First-principles data

Task: estimate the r2SCAN with HSE06 band edges result for a substitutional Cr impurity at the Li site in Li₁₄O₁₄Pb₃Rb₂ (Immm) (8l site at (0, 0.35, 0.27), under the defect's most favorable growth conditions).
Answer: formation energy E_f of the defect with charge -1 for a Fermi level at the top of the valence band 8.61 eV, formation energy E_f of the defect with charge -2 for a Fermi level at the top of the valence band 11.88 eV and formation energy E_f of the defect with charge -3 for a Fermi level at the top of the valence band 15.40 eV